Calculated properties

With DFT-PBEsol, we obtain for GaAlAs2 in P3m1 (+1.5% biaxial strain in the (0001) plane) a hole effective mass m$_h$* harmonically averaged over directions of 0.211 m_e, a ΔE vs. the undeformed cell of 4.998 meV atom⁻¹ and an average of the two in-plane principal stresses (tension taken as positive) of 2.305 GPa.
Calculations on monoclinic ZnSiO$_3$ in #12 (ε_[010] = +2%, uniaxial) with DFT (LDA) (remark: doubtful) yield a hole effective mass m$_h$* harmonically averaged over directions of 1.826 m_e.